Simulation summary

Within LDA, neutral interstitial Ti in Ti<sub>5</sub>Al<sub>2</sub>N<sub>3</sub> (R-3m) (40-atom cell, from the pure elements) (remark: doubtful: it includes the strain energy of another functional's geometry) is found to have a ΔE<sub>f</sub> of 3.57 eV.
A neutral missing Ge atom (site 6 of 8) in Sn<sub>7</sub>SiGe<sub>8</sub> (P1) (32-atom cell, from the pure elements) was studied in PBEsol (remark: doubtful), where its ΔE<sub>f</sub> equals 1.84 eV.
A neutral missing Zr atom in HfZr<sub>2</sub>B<sub>6</sub> (P-31m) (27-atom cell, from the pure elements) was studied in r²SCAN+SOC (remark: doubtful: it includes the strain energy of another functional's geometry), where its ΔE<sub>f</sub> equals 5.68 eV.
A neutral As interstitial in In5NAs4 (I-4) (30-atom cell, from the pure elements) was studied in BEEF-vdW (remark: doubtful: it includes the strain energy of another functional's geometry), where its ΔE<sub>f</sub> equals 3.21 eV.
Neutral interstitial P in RaIn<sub>2</sub>P<sub>2</sub> (P6<sub>3</sub>/mmc) (30-atom cell, from the pure elements) was studied in HSE06 (remark: doubtful: it includes the strain energy of another functional's geometry), where its ΔE<sub>f</sub> equals 3.45 eV.
Within r²SCAN, a neutral missing Y atom (next to 2 P, 1 S and 3 Se) in Y<sub>8</sub>P<sub>3</sub>Se<sub>4</sub>S (R-3m) (32-atom cell, from the pure elements) is found to have a ΔE<sub>f</sub> of 2.35 eV.
Within r²SCAN+rVV10, a neutral missing Sb atom (site 5 of 7) in In<sub>3</sub>Ga<sub>2</sub>Al<sub>2</sub>Sb<sub>7</sub> (Cm) (42-atom cell, from the pure elements) (remark: doubtful: it includes the strain energy of another functional's geometry) is found to have a ΔE<sub>f</sub> of 2.52 eV.
Within HSE06, a neutral missing Pt atom (site 2 of 4) in Hf<sub>2</sub>TaPt<sub>9</sub> (P4/mmm) (24-atom cell, from the pure elements) (remark: doubtful: it includes the strain energy of another functional's geometry) is found to have a ΔE<sub>f</sub> of 2.23 eV.
A neutral interstitial H atom in SrRuCoO<sub>6</sub> (P312) (27-atom cell, from the pure elements) was studied in r²SCAN, where its ΔE<sub>f</sub> equals -1.33 eV.
Within HSE06, a neutral missing Na atom (8-fold site) in trisodium hexafluoroaluminate (Na<sub>3</sub>AlF<sub>6</sub>) (P2<sub>1</sub>/c) (40-atom cell, from the pure elements) (remark: doubtful: it includes the strain energy of another functional's geometry) is found to have a ΔE<sub>f</sub> of 7.89 eV.
Within HSE06, a neutral missing Pd atom (site 1 of 3) in PtPd<sub>3</sub>Ni<sub>4</sub>Si<sub>8</sub> (Pm) (32-atom cell, from the pure elements) (remark: doubtful: it includes the strain energy of another functional's geometry) is found to have a ΔE<sub>f</sub> of 2.81 eV.
Within PBEsol, a neutral missing B atom in dolomite-type CaB<sub>2</sub>SnO<sub>6</sub> (40-atom cell, from the pure elements) is found to have a ΔE<sub>f</sub> of 10.72 eV.
A neutral interstitial H atom in ScInGaN<sub>3</sub> (C2/m) (24-atom cell, from the pure elements) was studied in LDA (remark: doubtful: it includes the strain energy of another functional's geometry), where its ΔE<sub>f</sub> equals 1.22 eV.
Within HSE06, a neutral missing Al atom in Ti<sub>5</sub>Ru<sub>4</sub>Al (P4/mmm) (40-atom cell, from the pure elements) (remark: doubtful: it includes the strain energy of another functional's geometry) is found to have a ΔE<sub>f</sub> of 1.67 eV.
Within PBEsol, a neutral Rh vacancy in RhPdO2 (R-3m) (28-atom cell, from the pure elements) is found to have a ΔE<sub>f</sub> of 1.28 eV.
A neutral missing Ba atom in Ba<sub>3</sub>Ir<sub>4</sub>In<sub>4</sub> (I-42m) (33-atom cell, from the pure elements) was studied in r²SCAN, where its ΔE<sub>f</sub> equals 2.24 eV.
Within rMS-RPBEl, a neutral Pd vacancy (site 2 of 5) in Sc3Pd12Sn (P4/mmm) (32-atom cell, from the pure elements) (remark: doubtful: it includes the strain energy of another functional's geometry) is found to have a ΔE<sub>f</sub> of 1.22 eV.
A neutral Ir antisite on the Ga site (10-fold site) in ScIr<sub>2</sub>Ga<sub>4</sub> (R-3m) (49-atom cell, from the pure elements) was studied in LDA (remark: doubtful: it includes the strain energy of another functional's geometry), where its ΔE<sub>f</sub> equals 0.97 eV.
Within TM, a neutral missing Y atom in K<sub>2</sub>YScTe<sub>4</sub> (P2/m) (32-atom cell, from the pure elements) (remark: doubtful: it includes the strain energy of another functional's geometry) is found to have a ΔE<sub>f</sub> of 6.62 eV.
A neutral missing Au atom in Pd<sub>5</sub>AuCu<sub>2</sub> (I4/mmm) (32-atom cell, from the pure elements) was studied in r²SCAN+rVV10+SOC, where its ΔE<sub>f</sub> equals 1.63 eV.
A neutral Ru antisite on the Be site (site 1 of 2) in Be<sub>2</sub>Ru (P6<sub>3</sub>/mmc) (36-atom cell, Be-rich) was studied in PET-OMat-S (machine-learned potential), where its ΔE<sub>f</sub> equals 2.74 eV.
A neutral In antisite on the Sc site in Sc<sub>2</sub>In<sub>3</sub>GaN<sub>6</sub> (C2/m) (36-atom cell, from the pure elements) was studied in rMS-RPBEl (remark: doubtful: it includes the strain energy of another functional's geometry), where its ΔE<sub>f</sub> equals 4.38 eV.
A neutral missing Y atom in YRh<sub>3</sub>Cu<sub>2</sub> (P6/mmm) (36-atom cell, from the pure elements) was studied in r²SCAN, where its ΔE<sub>f</sub> equals 5.56 eV.
A neutral Cs vacancy in Cs2SrCdCl6 (Fm-3m) (30-atom cell, from the pure elements) was studied in r²SCAN, where its ΔE<sub>f</sub> equals 6.16 eV.
Within r²SCAN, a neutral Al antisite on the Mo site (next to 9 Al and 3 Ni) in Mo<sub>2</sub>NiAl<sub>9</sub> (P1) (36-atom cell, from the pure elements) is found to have a ΔE<sub>f</sub> of -0.16 eV.
Within r²SCAN, a neutral Al antisite on the C site in AlNbCN (P3m1) (36-atom cell, from the pure elements) is found to have a ΔE<sub>f</sub> of 4.19 eV.
A neutral missing Pd atom in Y<sub>5</sub>Rh<sub>2</sub>Pd (Fmmm) (32-atom cell, from the pure elements) was studied in PET-OMat-S (machine-learned potential), where its ΔE<sub>f</sub> equals 2.51 eV.
A neutral Ge antisite on the Ti site (14-fold site) in Ti<sub>6</sub>IrGe<sub>2</sub> (P-62m) (27-atom cell, from the pure elements) was studied in MACE-MPA-0 (machine-learned potential) (remark: doubtful: it relaxed to a cell whose proportions differ from the given one's by over 8%), where its ΔE<sub>f</sub> equals 0.46 eV.
A neutral interstitial C atom in La<sub>4</sub>IrPdTe<sub>2</sub> (P2/m) (32-atom cell, from the pure elements) was studied in PBEsol, where its ΔE<sub>f</sub> equals 1.67 eV.
Within r²SCAN, a neutral Y vacancy (site 2 of 3) in Y5Sc3As8 (R-3m) (32-atom cell, from the pure elements) is found to have a ΔE<sub>f</sub> of 6.87 eV.
Within HSE06, a neutral F vacancy (5-fold site) in Cs2HgF5 (P4/mmm) (32-atom cell, from the pure elements) (remark: doubtful: it includes the strain energy of another functional's geometry) is found to have a ΔE<sub>f</sub> of 0.49 eV.
Within PBEsol, a neutral Ta-on-Si antisite (site 1 of 2) in ScSi2TaO8 (I-4) (24-atom cell, from the pure elements) is found to have a ΔE<sub>f</sub> of 1.77 eV.